orthorhombic Ba2CaTi3O9 in Cmm2, #35 / rigid-ion Morse (force field) (remark: doubtful) / lowest zone-centre optic mode frequency (negative when imaginary) 82.27 cm^-1
trigonal ordered Cd0.5Zn0.5O in P3m1, #156, using the MgZnO2 cell parameters / PBE / avg. NN distance r_NN 1.947 Å / average distance from the Cd site to its 4 nearest neighbors 2.090 Å
tetragonal MnCoPd3Ni3 in P-4m2, #115, (001)-plane biaxial strain: -2% / r2SCAN / theoretical energy gap 0.00 eV
orthorhombic Y2OSe2 in Pnma, #62 / PBEsol / electron effective mass m* 0.42 m₀